Computed values

Q: What does HSE06 on r²SCAN geometries give for an O atom (bonded to 2 In and 2 Ga; to 2 In and 1 Ga without the defect; 3.70 Å from the defect) at an O vacancy (charge +2; the missing O was bonded to 1 In, 1 Ga and 1 Zn; nearest metals Zn at 2.0 Å, Ga at 2.5 Å, In at 2.5 Å, Zn at 3.2 Å and Ga at 3.6 Å) in a-In–Ga–Zn–O with cation ratio In:Ga:Zn = 4:2:3 (remark: such values missed their lab check; a learned potential made the glass)?
A: The ¹⁷O quadrupole coupling constant (C_Q) is 2.46 MHz.

Q: What does B3LYP-D4/C-PCM with no outer waters give for [Hf(NH3)(OH)2(H2O)5]2+ in water (triangular dodecahedral, 2S+1 = 1)?
A: The d(Hf–NH3) is 2.348 Å, the length of the Hf–O(H) bond is 2.017 Å, the shortest Hf–O(aqua) bond length is 2.300 Å and the longest Hf–water bond distance is 2.421 Å.

Q: What does r2SCAN give for an In atom (bonded to 5 O; 3.25 Å from the defect) at an O vacancy (charge 0; the missing O was bonded to 2 In and 2 Zn; nearest metals Zn at 1.7 Å, In at 1.8 Å, In at 2.0 Å, Zn at 2.4 Å and Zn at 3.1 Å) in a-In–Ga–Zn–O with cation ratio In:Ga:Zn = 5:1:6 (remark: not checked against measurements; a learned potential made the glass; with the core hole its sign may differ)?
A: The initial-state contribution to the In 1s binding energy shift from the average over In atoms in the defect-free film is 0.54 eV and the initial-state chemical shift of the In 1s XPS binding energy from the same atom's defect-free value is 0.03 eV.

Q: What does RPBE on rescaled rev-vdW-DF2 geometries give for diffusion of subsurface O toward the Al/Sc-terminated Al3Sc(111) surface (O coverage 4.6 nm⁻² (4 per cell), least strongly bound atom, lowest-energy site at depth 2.15–4.3 Å → lowest-energy subsurface site at depth ≤ 2.15 Å, others stay on the surface) (remark: not checked against measurements; a lower route may have been missed)?
A: The overall activation energy (no ZPE) is 0.33 eV.

Task: estimate the transition-state theory on r²SCAN+rVV10 result for MoO2Cl2 adsorbed on a full inhibitor layer of butanoic acid (bound by nPrCOOH → C4H7O* + O* + ½ H2; 3.9 per nm²), less one molecule per cell, on clean (110) facet of Mo (simulation cell cross-section 1.54 nm²) (remark: not checked against measurements; with estimated vibrations).
Answer: Arrhenius E_des for intact molecular desorption at 400 °C 2.67 eV, lg(A/s⁻¹) for desorption of the undissociated molecule, T = 400 °C 18.2, 250 °C rate constant for desorption as the intact molecule, as log10(k/s⁻¹) -7.6, 400 °C rate constant for desorption as the intact molecule, as log10(k/s⁻¹) -1.8 and 550 °C rate constant for desorption as the intact molecule, as log10(k/s⁻¹) 1.8

Task: estimate the r2SCAN result for N_i migration in α-quartz GeO2 (space group P3121) (path: the lowest for long-range travel, charge -1) (remark: a rival form or path lies close; not checked against measurements).
Answer: ΔP_min, lowest principal value of the transition-state elastic dipole tensor less the orientational average of the ground-state one (P > 0 for expansion) -6.1 eV, middle principal value of the elastic dipole difference between the transition state and the orientational average of the ground state, positive for expansion -2.0 eV and ΔP_max, largest principal elastic dipole of the transition state after subtracting the orientation-averaged ground-state dipole (positive for dilatation of the crystal) 2.7 eV

Q: What does optB88-vdW on rev-vdW-DF2 geometries give for an ordered monolayer of the alkene C14H28 (Ge-H* + R-CH=CH2 → Ge-CH2CH2R*, R = dodecyl) on H–Ge(100)-2×1 (two H per dimer, one on each Ge) (1-molecule cell, 3.13 molecules/nm²) (remark: this kind of calculation missed its lab check; such changes were mostly too negative)?
A: The change in work function after coating, taken as the vacuum-level step with band bending neglected is -0.69 eV.

Task: estimate the r2SCAN result for C on Si's site next to a vacancy of Si in diamond cubic Si (space group Fd-3m) (net spin 1 μB at charge +1 and 0 μB at charge 0) (remark: the spin is unsure; may be a broken-symmetry spin state; such energies were too low in their lab check).
Answer: vertical optical emission energy, conduction band to defect, charge +1 before capture 0.55 eV and vertical photoionization energy for hole emission from charge state +1 0.22 eV

Q: What does LAK on r²SCAN geometries give for an In atom (with a share of the trapped electrons; neighbours O at 2.09, 2.22, 2.25 and 2.26 Å; nearest metal In at 2.68 Å; 2.05 Å from the defect) at an O vacancy (charge 0; the missing O was bonded to 3 In and 1 Ga; nearest metals In at 1.5 Å, In at 2.1 Å, In at 2.4 Å, Ga at 2.8 Å and In at 3.7 Å) in a-InGaZnO4 (cooling rate 270 K/ps) (remark: such values missed their lab check, which had only other elements; a learned potential made the glass)?
A: The nuclear quadrupole interaction constant C_Q(¹¹⁵In) is -406 MHz and the EFG asymmetry parameter η is 0.39.

Task: estimate the HSE06 result for a fluorine–vacancy defect pair (F_O–V_Ga) in beta-Ga2O3 (charge -1, spin 1/2, on the Ga site with 4 O at a mean 1.84 Å and the O site with 3 Ga at a mean 1.91 Å, about Cs symmetry, nucleus: Ga with 4 O at 1.83 to 1.87 Å, 3.23 Å from the atom with the most spin, mean of 2 alike) (remark: the isotropic part lacks core polarization).
Answer: ⁶⁹Ga isotropic hyperfine coupling -2.98 MHz and anisotropic part (A∥ − a_iso)/2 of the ⁶⁹Ga hyperfine interaction 0.42 MHz

Task: estimate the r²SCAN-D4//ωB97X-D3(BJ) result for the CH2 + O channel of gas-phase HCHO dissociation (remark: not checked against measurements).
Answer: 0 K bond dissociation energy 7.39 eV

Q: What does ωB97X-D3(BJ) give for gaseous HfF4(NCMe) (name: (acetonitrile)tetrafluorohafnium)?
A: The ZPVE is 1.500 eV.